Formula & Symmetry & Case & Method & Result \\
\hline
orthorhombic La3CuGe3 (lanthanum copper germanide) & Imm2 & -3% biaxial strain in the (001) plane, other dimensions held & MACE-MPA-0 (machine-learned potential) & energy relative to the unstrained cell 20.53 meV/atom; mean in-plane stress, positive in tension -4.620 GPa \\
monoclinic Y3ScS6 (yttrium scandium sulfide) & Cm & - & PET-OMAD-S+D3(BJ) (machine-learned potential) & volume 22.1 Å³/atom \\
3R delafossite YCuO2 & - & - & PBEsol & mean electronic relative permittivity 5.062; long-wavelength refractive index (mean over directions) 2.250; birefringence (extraordinary less ordinary index) -0.136 \\
tetragonal intermetallic LaNiGa5 & P4/mmm & - & GAM & volume 19.2 Å³/atom \\